Calculated properties

formula; space group; system; functional; result
P4PdSi3; I-42m, tetragonal; neutral P-on-Si antisite (site 1 of 2), 32-atom supercell; HSE06 hybrid DFT; "calculated maximum bandgap in the neighbourhood of the Fermi energy 0.790 eV; calculated energy gap between occupied and unoccupied states 0.000 eV"
fergusonite O4TaY; C2/c, monoclinic; Fe substituting for Ta, on 1 of 4 sublattice sites; HLE16; "total spin moment per cell 3 Bohr magnetons; max. atomic spin moment m_s 2.737 Bohr magnetons"
TaCrP; P31m; neutral O interstitial, 27-atom cell; PBEsol+DMFT; "maximum long-time d-shell magnetic moment in the paramagnetic phase 0.513 Bohr magnetons; maximum short-time (τ = 0) d-shell moment 2.008 Bohr magnetons"
Ga4InSb5; Imm2, orthorhombic; -; DFT (PBEsol); atomic volume 30 Å^3/atom
Sr2CaZn3Sn4; P-4m2; -; AM05; density of states within about 0.4 eV of the Fermi energy 0.289 states/eV per atom
Al2Ni; C2/m, monoclinic; -; MACE-MPA-0 (machine-learned potential); ΔH_f -0.3 eV/atom
La3YLu4O12; Pm; -; MACE-MPA-0 (machine-learned potential); bulk modulus B_0 144 GPa
Cr8Mo; -; slab model of the (101) surface, thickness ≈ 8 Å, indexed as {310} in the underlying cubic cell, W substituted for the outermost Cr; DFT (PBEsol); density of states within about 0.2 eV of the Fermi energy 0.950 states/eV per atom